Simulation summary

| Compound | System | Method | Result |
|---|---|---|---|
| otherwise H-passivated Ge(110) surface | reaction SiH3CH3(g) → SiH2CH3* + H* (dissociative adsorption) at two bonded surface atoms (bare Ge and bare Ge), 1.36 nm² cell | r2SCAN+rVV10 | d(Si-Ge) of the new bond, product 2.39 Å; d(H-Ge) of the new bond, product 1.54 Å |
| Cl-covered Si(001)-2×1 | reaction Si2H6(g) + Cl* → SiH3* + SiH3Cl(g) (exchange with a surface group; the two bonds swap partners) at a surface Ge atom next to Si, 2.36 nm² cell | r2SCAN+rVV10 | d(Si-Ge) of the new bond, product 2.39 Å |